Relaxed structures from a DFT study of Ti on B's site in BN (F-43m)

They can include metastable forms and reference structures, such as a clean host or a free molecule. Learned potentials proposed many of the starting structures, and made any amorphous part.

A periodic cell (B107N108Ti, net moment 1 μB), relaxed in HSE06:
216
Lattice="0 10.8294 0 -10.8294 0 0 0 0 10.8294" pbc="T T T"
B -7.216 0 -0.001
B -3.613 0 -0.001
B -8.983 1.846 0.028
B -5.415 1.807 -0.001
B -7.204 3.625 0.002
B 0 3.613 -0.001
B -9.022 5.414 -0.001
B -5.414 5.414 -0.001
B -1.807 5.415 -0.001
B -3.625 7.204 0.002
B 0 7.216 -0.001
B -5.414 9.022 -0.001
B -1.845 8.984 0.028
N -6.315 0.904 0.904
N -2.71 0.899 0.9
N -8.086 2.743 0.908
N -4.515 2.71 0.903
N -0.899 2.71 0.9
N -9.925 4.514 0.904
N -6.309 4.52 0.903
N -2.711 4.514 0.903
N -8.119 6.314 0.903
N -4.52 6.309 0.903
N -0.905 6.314 0.904
N -9.93 8.119 0.9
N -6.315 8.118 0.903
N -2.743 8.086 0.908
N -8.119 9.93 0.9
N -4.515 9.924 0.904
N -9.768 1.061 1.079
N -1.061 9.768 1.078
B -5.414 0 1.807
B -7.202 1.814 1.816
B -3.612 1.806 1.805
B -9.015 3.627 1.816
B -5.412 3.613 1.807
B -1.806 3.612 1.805
B -7.216 5.417 1.807
B -3.613 5.412 1.807
B 0 5.414 1.807
B -9.023 7.217 1.805
B -5.417 7.216 1.807
B -1.814 7.202 1.816
B -7.217 9.023 1.805
B -3.627 9.015 1.816
B -8.976 0.028 1.856
B -10.801 1.853 1.856
B -0.028 8.976 1.856
B -1.853 10.801 1.856
N -8.081 0.908 2.75
N -4.515 0.904 2.71
N -0.902 0.902 2.717
N -9.921 2.748 2.75
N -6.309 2.714 2.713
N -2.708 2.707 2.707
N -8.115 4.52 2.713
N -4.512 4.512 2.709
N -0.904 4.515 2.71
N -9.925 6.314 2.71
N -6.317 6.317 2.709
N -2.714 6.309 2.713
N -8.122 8.121 2.707
N -4.52 8.115 2.713
N -0.908 8.081 2.75
N -9.927 9.927 2.717
N -6.314 9.925 2.71
N -2.748 9.921 2.749
B -7.201 0.003 3.628
B 0 0 3.617
B -9.013 1.816 3.629
B -5.412 1.808 3.613
B -1.807 1.807 3.614
B -10.826 3.628 3.628
B -7.215 3.614 3.613
B -3.61 3.61 3.609
B -9.021 5.417 3.613
B -5.414 5.415 3.61
B -1.808 5.412 3.613
B -7.219 7.219 3.609
B -3.614 7.215 3.613
B -0.003 7.201 3.628
B -9.022 9.022 3.614
B -5.417 9.021 3.613
B -1.816 9.013 3.629
B -3.628 10.826 3.628
N -9.924 0.905 4.516
N -6.308 0.904 4.52
N -2.713 0.904 4.516
N -8.114 2.715 4.52
N -4.512 2.71 4.511
N -0.904 2.712 4.516
N -9.925 4.521 4.52
N -6.315 4.514 4.513
N -2.71 4.512 4.511
N -8.119 6.317 4.511
N -4.514 6.315 4.513
N -0.904 6.307 4.52
N -9.925 8.116 4.516
N -6.317 8.119 4.511
N -2.715 8.114 4.52
N -8.117 9.925 4.516
N -4.522 9.925 4.52
N -0.905 9.924 4.516
B -9.02 0 5.414
B -5.414 0 5.414
B -1.809 0 5.414
B -7.215 1.808 5.416
B -3.614 1.808 5.411
B 0 1.809 5.414
B -9.021 3.614 5.416
B -5.415 3.612 5.414
B -1.808 3.614 5.411
B -7.217 5.414 5.414
B -3.612 5.415 5.414
B 0 5.415 5.414
B -9.021 7.215 5.411
B -5.414 7.217 5.414
B -1.808 7.215 5.416
B -7.215 9.021 5.411
B -3.614 9.021 5.416
B 0 9.02 5.414
N -8.117 0.904 6.312
N -4.522 0.904 6.307
N -0.905 0.905 6.312
N -9.925 2.712 6.312
N -6.317 2.71 6.317
N -2.715 2.715 6.308
N -8.119 4.512 6.317
N -4.514 4.514 6.315
N -0.904 4.521 6.307
N -9.925 6.307 6.307
N -6.315 6.315 6.315
N -2.71 6.317 6.317
N -8.114 8.114 6.308
N -4.512 8.119 6.317
N -0.904 8.117 6.312
N -9.924 9.924 6.312
N -6.308 9.925 6.307
N -2.712 9.925 6.312
B -3.628 0.003 7.2
B 0 0 7.211
B -9.022 1.807 7.214
B -5.417 1.808 7.215
B -1.816 1.816 7.198
B -7.219 3.61 7.218
B -3.614 3.614 7.214
B -0.003 3.628 7.2
B -9.021 5.412 7.215
B -5.414 5.414 7.217
B -1.808 5.417 7.215
B -10.826 7.201 7.2
B -7.215 7.215 7.214
B -3.61 7.219 7.218
B -9.013 9.013 7.198
B -5.412 9.021 7.215
B -1.807 9.022 7.214
B -7.201 10.826 7.2
N -9.927 0.902 8.111
N -6.314 0.904 8.117
N -2.749 0.908 8.078
N -8.122 2.707 8.121
N -4.52 2.714 8.115
N -0.908 2.748 8.078
N -9.925 4.515 8.117
N -6.317 4.512 8.119
N -2.714 4.52 8.115
N -8.115 6.309 8.115
N -4.512 6.317 8.119
N -0.904 6.314 8.117
N -9.921 8.08 8.078
N -6.309 8.115 8.115
N -2.708 8.121 8.121
N -8.081 9.921 8.078
N -4.515 9.925 8.117
N -0.902 9.927 8.111
B -5.415 0 9.021
B -1.853 0.028 8.971
B -7.217 1.806 9.022
B -3.627 1.815 9.012
B -0.029 1.854 8.971
B -9.023 3.612 9.022
B -5.417 3.613 9.021
B -1.815 3.627 9.012
B -7.216 5.412 9.021
B -3.613 5.417 9.021
B 0 5.414 9.021
B -9.014 7.202 9.012
B -5.412 7.216 9.021
B -1.806 7.217 9.022
B -10.801 8.976 8.971
B -7.202 9.014 9.012
B -3.612 9.023 9.022
B -8.976 10.8 8.971
N -1.062 1.062 9.749
N -9.767 9.767 9.749
N -8.119 0.898 9.928
N -4.515 0.904 9.924
N -9.931 2.71 9.928
N -6.315 2.71 9.925
N -2.743 2.743 9.919
N -8.119 4.514 9.925
N -4.52 4.52 9.924
N -0.905 4.514 9.924
N -9.925 6.314 9.924
N -6.309 6.309 9.924
N -2.711 6.314 9.925
N -8.086 8.086 9.919
N -4.515 8.118 9.925
N -0.899 8.119 9.928
N -6.315 9.924 9.924
N -2.71 9.93 9.928
Ti -10.828 0.001 10.827
B -1.846 1.846 10.799
B -3.625 3.625 10.825
B -7.204 7.204 10.825
B -8.983 8.983 10.8
